Simulation summary

Within DFT-PBEsol, Cd1 Se1 Sn1 Te1 (R-3m) (on the lattice of PbSnSeTe) is found to have a mean nearest-neighbour (NN) spacing of 3.056 Å and a mean bond length between the Cd site and its 6 nearest neighbours of 3.044 Å.
Bi1 S2 Ti1 (P-6m2) (+5.4% shear strain between [11-20] and [0001]) was studied in DFT-r2SCAN, where its mean nearest-neighbour (NN) spacing equals 2.552 Å, its shortest bond length from Bi to its first coordination sphere equals 2.829 Å and its maximum distance from Bi to its first-shell neighbors equals 2.829 Å.
As1 Ga1 Mo1 (P4/nmm) (on the lattice of TaGaAs) was studied in DFT-r2SCAN, where its mean nearest-neighbour (NN) spacing equals 2.631 Å and its mean bond length between the Mo site and its 9 nearest neighbours equals 2.743 Å.
Within DFT-r2SCAN, As1 Bi2 Ga3 (P3m1) (on the lattice of Ga3AsSb2) is found to have a mean nearest-neighbour (NN) spacing of 2.542 Å and a mean bond length between the Bi site and its 4 nearest neighbours of 2.641 Å.